DFT results

LAK on r2SCAN geometries gives an O atom (bonded to 3 Ga; 2.81 Å from the defect) at an O vacancy with one H 2.2 Å away (charge -1; as H on metal; the missing O was bonded to 2 Ga and 1 Zn; the metals nearest to the vacant site are Ga at 1.4 Å, Ga at 1.6 Å, Zn at 2.4 Å, Ga at 2.7 Å and Zn at 3.1 Å) in Ga-Zn-O in the amorphous phase (Ga:Zn at. ratio 5:1) (remark: such values missed their lab check; a learned potential made the glass; metals trap two of the electrons) a ¹⁷O quadrupolar coupling constant C_Q of 4.99 MHz.
rev-vdW-DF2 on r2SCAN+rVV10 geometries gives a single fluorine atom on a suspended graphene membrane with one six-membered ring removed and the 6 pore-rim atoms replaced by nitrogen (remark: r2SCAN+rVV10 missed the one such barrier measured; partly strain, at r2SCAN+rVV10's lattice constant) an energy barrier from its landing spot through the sheet to the opposite side of 0.75 eV, an energy at the translocation transition state referenced to the gas-phase atom of -1.10 eV, an energy of the penetration transition state referenced to ½ F2 of 0.07 eV and a transition-state energy for passing through, relative to an adatom on the pristine sheet of 0.79 eV.
ωB97M-V/SMD//B3LYP-D4 predicts that the GaP model cluster Ga(OH)2(H2O)-PH2 at the second intermediate of its gallium–phosphorus bond cleavage by H3PO4 in aqueous medium (1 further explicit water, etchant at 1 mol/L, a path on which the metal first binds the new group; at this point: with the bond whole and a new group other than water on the metal) has a Ga–P(leaving group) Wiberg bond index of 0.66, an intrinsic atomic orbital (IAO) charge on the Ga center of 1.23 e and a partial charge on the leaving phosphorus from intrinsic atomic orbital analysis of 0.31 e.
r2SCAN gives a Cd atom occupying an In lattice site in InAl3As4 (space group P-43m) (alloy with an ordered atomic arrangement) a distance between Cd and its nearest neighbor As in the 0 charge state of 2.59 Å, a cadmium displacement from the lattice site in the 0 charge state of 0.04 Å, a distance between Cd and its nearest neighbor As in the -1 charge state of 2.61 Å and a cadmium displacement from the lattice site in the -1 charge state of 0.00 Å.
rev-vdW-DF2 predicts that the reaction Rh(acac)(cod)* → Rh(acac)* + cod* on Rh(211) precovered with 5.6 Al per nm² (1.78 nm² cell, acac: acetylacetonate, cod: 1,5-cyclooctadiene) (remark: this method missed its lab check on clean surfaces' barriers) has an E_TS relative to the gas-phase reactant of -2.30 eV.
HSE06 ΔSCF on r2SCAN geometries gives a Ga atom (with a share of the trapped electrons; neighbours O at 1.91, 1.92 and 1.93 Å; nearest metal Ga at 2.57 Å; 1.44 Å from the defect) at an O vacancy (charge 0; the missing O was bonded to 1 In and 2 Ga; nearest metals Ga at 1.4 Å, Ga at 1.5 Å, In at 3.3 Å, In at 3.4 Å and Ga at 3.5 Å) in amorphous In-Ga-Zn oxide (In:Ga:Zn = 1:2:1) (remark: not checked against measurements; a learned potential made the glass; includes a lasting rearrangement of the glass) a Ga 2p XPS binding energy shift vs. the mean over Ga atoms in the defect-free film of -0.22 eV.
optB88-vdW//rev-vdW-DF2 predicts that the decomposition of Al(CH3)2Cl* to Al(CH3)Cl* + CH3* on CH2CHCH2-covered Al/Co-terminated CoAl(110) at 3.3 CH2CHCH2/nm² (supercell area of 0.91 nm²) (remark: the same calculation in rev-vdW-DF2 missed its lab check on clean surfaces' barriers; the barrier may be too high, as the path starts above the reactants' lowest state; the saddle has no imaginary mode on a rigid slab) has an activation barrier relative to the adsorbed reactant of 0.70 eV, an E_TS relative to the gas-phase reactant of -0.76 eV and a ΔE_TS relative to the clean surface (gas-phase reference for both) of 0.52 eV.
PW6B95-D3(BJ)//ωB97X-D3(BJ) predicts that the product complex of the gas-phase protolysis Ta((CH3)3CN)(N(CH3)2)3 + HCOOH → Ta((CH3)3CN)(N(CH3)2)2(HCOO) + HN(CH3)2 (calculated as a singlet) (remark: not checked against measurements) has a H(298 K) − ΣH(free reactants, 298 K) of -158.6 kJ mol⁻¹.